| Compound | Symmetry | Case | Theory | Remark | Result | experimental value |
|---|---|---|---|---|---|---|
| Cu4Zn | P-6m2 | Fe substituting for Cu (site 4 of 5), 12.5% Fe | PBE | doubtful | spin polarisation of the electronic states near the Fermi level -24.85 % | - |
| Ca4 O1 P1 Sb1(100) | I4mm | 9.1 Å thick film | LDA | - | E_vac − E_VBM 2.45 eV | - |
| TiIrO4 | P21/c | - | PBEsol | - | atomic volume 9.6 A^3/atom | - |
| Hf1 N4 Sn2 | P2₁/m | - | PBEsol | - | average distance d_avg from Hf to the 4 nearest atoms 2.063 Å | - |
| Ti1 W4(0001) | R3̄m | 13.8 Å thick film | PBE | - | average nearest-neighbor distance ⟨dNN⟩ 2.649 Å; distance between the top and bottom atomic planes of the slab 12.33 Å; shortest nearest-neighbor distance 2.509 Å | - |
| Sn(0001) | P6₃/mmc | H-terminated 7.7 Å slab | PBE | - | nucleus-to-nucleus film thickness excluding hydrogen atoms 4.652 Å; d_min (non-H atoms only) 2.852 Å | - |
| Co1 Cu2 S4 | Imma | - | PBEsol | - | E_f -0.30 eV atom⁻¹ | - |
| Ag | Fm-3m | (111) surface, 12.0 Å film | PET-MAD-S 1.6 (machine-learned potential) | - | surface formation energy 0.92 J m⁻² | Ag (Fm-3m): mean surface energy = 1.14 J/m² |